DFT results

| Compound | Symmetry | Case | Method | Remark | Result |
|---|---|---|---|---|---|
| tetragonal La₃MoN₅ | I4/mcm, No. 140 | valence-band holes | r2SCAN + spin-orbit coupling | The undoped crystal's own electrons and holes change the coefficient by 10 μV/K or more up to 10¹⁹ per cm³ at 900 K, and the second set's often at heavier doping and lower temperature too. Those values hang on the gap, and on giving electrons and holes the same relaxation time. r2SCAN usually makes a gap too narrow. HSE06 gives these bands a gap of 1.48 eV | Seebeck coefficient at 900 K and a carrier concentration of 1e+18 cm⁻³ 378 μV K⁻¹; Seebeck coefficient at 900 K and a carrier concentration of 1e+19 cm⁻³ 565 μV K⁻¹; Seebeck coefficient at 900 K and a carrier concentration of 1e+20 cm⁻³ 383 μV K⁻¹; Seebeck coefficient at 900 K and a carrier concentration of 1e+21 cm⁻³ 187 μV K⁻¹ |
| tetragonal BaZnAsF | P4/nmm, No. 129 | conduction-band electrons | r2SCAN + spin-orbit coupling | The undoped crystal's own electrons and holes change the coefficient by 10 μV/K or more up to 10¹⁸ per cm³ at 600 K and up to 10¹⁹ at 900 K, and the second set's often at heavier doping and lower temperature too. Those values hang on the gap, and on giving electrons and holes the same relaxation time. r2SCAN usually makes a gap too narrow. HSE06 gives these bands a gap of 0.91 eV | Seebeck coefficient at 900 K and a carrier concentration of 1e+18 cm⁻³ -188 μV K⁻¹; Seebeck coefficient at 900 K and a carrier concentration of 1e+19 cm⁻³ -273 μV K⁻¹; Seebeck coefficient at 900 K and a carrier concentration of 1e+20 cm⁻³ -122 μV K⁻¹ |
| tetragonal SrTe₃O₈ | P4₂/m, No. 84 | valence-band holes | HSE06 + spin-orbit coupling | - | Seebeck coefficient at 900 K and a carrier concentration of 1e+18 cm⁻³ 739 μV K⁻¹; Seebeck coefficient at 900 K and a carrier concentration of 1e+19 cm⁻³ 541 μV K⁻¹; Seebeck coefficient at 900 K and a carrier concentration of 1e+20 cm⁻³ 343 μV K⁻¹; Seebeck coefficient at 900 K and a carrier concentration of 1e+21 cm⁻³ 150 μV K⁻¹ |
| monoclinic Na₂Ba₂B₁₀O₁₇(OH)₂ | C2, No. 5 | valence-band holes | r2SCAN + spin-orbit coupling | The holes are so heavy that they may hop rather than move in bands, which the calculation assumes | Seebeck coefficient at 900 K and a carrier concentration of 1e+18 cm⁻³ 766 μV K⁻¹; Seebeck coefficient at 900 K and a carrier concentration of 1e+19 cm⁻³ 568 μV K⁻¹; Seebeck coefficient at 900 K and a carrier concentration of 1e+20 cm⁻³ 369 μV K⁻¹; Seebeck coefficient at 900 K and a carrier concentration of 1e+21 cm⁻³ 163 μV K⁻¹ |
| orthorhombic Bi₂TiO₅ | Cmc2₁, No. 36 | conduction-band electrons | HSE06 + spin-orbit coupling | - | Seebeck coefficient at 900 K and a carrier concentration of 1e+18 cm⁻³ -598 μV K⁻¹; Seebeck coefficient at 900 K and a carrier concentration of 1e+19 cm⁻³ -400 μV K⁻¹; Seebeck coefficient at 900 K and a carrier concentration of 1e+20 cm⁻³ -211 μV K⁻¹; Seebeck coefficient at 900 K and a carrier concentration of 1e+21 cm⁻³ -66 μV K⁻¹ |
| rhombohedral Al₃O₃N | R3̄m, No. 166 | valence-band holes | r2SCAN + spin-orbit coupling | - | Seebeck coefficient at 900 K and a carrier concentration of 1e+18 cm⁻³ 870 μV K⁻¹; Seebeck coefficient at 900 K and a carrier concentration of 1e+19 cm⁻³ 672 μV K⁻¹; Seebeck coefficient at 900 K and a carrier concentration of 1e+20 cm⁻³ 474 μV K⁻¹; Seebeck coefficient at 900 K and a carrier concentration of 1e+21 cm⁻³ 279 μV K⁻¹ |
| CaTa4O11 | P6322 | electrons | r2SCAN + spin-orbit coupling | - | Seebeck coefficient at 900 K and a carrier concentration of 1e+18 cm⁻³ -784 μV K⁻¹; Seebeck coefficient at 900 K and a carrier concentration of 1e+19 cm⁻³ -586 μV K⁻¹; Seebeck coefficient at 900 K and a carrier concentration of 1e+20 cm⁻³ -389 μV K⁻¹; Seebeck coefficient at 900 K and a carrier concentration of 1e+21 cm⁻³ -198 μV K⁻¹ |
| Sr2CaO3 | Fddd | electrons | HSE06 + spin-orbit coupling | - | Seebeck coefficient at 900 K and a carrier concentration of 1e+18 cm⁻³ -659 μV K⁻¹; Seebeck coefficient at 900 K and a carrier concentration of 1e+19 cm⁻³ -461 μV K⁻¹; Seebeck coefficient at 900 K and a carrier concentration of 1e+20 cm⁻³ -266 μV K⁻¹; Seebeck coefficient at 900 K and a carrier concentration of 1e+21 cm⁻³ -96 μV K⁻¹ |